Li2PdZnO4 in P2/m / HSEsol / computed band gap 1.9 eV